r²SCAN+rVV10 gives a surface Ru atom (bonded to 6 Al and 4 Ru, and to P of the adsorbate; 0.1 Å above the adsorbate-free surface's top heavy atom) beside intact adsorbed PCl3 on clean (110) surface of RuAl (coverage = 1.00/nm2) (remark: at best metastable, as a reacted form is lower) a distance from Ru to its nearest bonded Al neighbour of 2.58 Å, a length of the longest ruthenium–aluminum bond of 2.68 Å, a shortest Ru–Ru bond length of 2.97 Å, a largest bond length d(Ru–Ru) of 3.05 Å and a length of the Ru-P bond to the adsorbed species of 2.14 Å.